OH-terminated amorphous HfO2 (6.7 OH nm⁻²), reaction [C6H6N]* + LaCp3 → C5H5* + [C6H6N]La(C5H5)2 (LaCp3 = tris(cyclopentadienyl)lanthanum) at a full inhibitor layer of aniline (bound by aniline + OH* → C6H6N* + H2O; 4.2 per nm²), 10 Pa gas pressure, 1.19 nm² cell by transition-state theory on rev-vdW-DF2//r2SCAN+rVV10 (remark: not checked against measurements; from a constrained structure, not a true saddle; one patch of a glass that a learned potential made; the constraint may raise the top; with estimated vibrations) -> log10 of net reaction events per site per second at 150 °C, disregarding competing reactions -20.6, log10 of net reaction events per site per second at 250 °C, disregarding competing reactions -17.1, log10 of net reaction events per site per second at 350 °C, disregarding competing reactions -14.7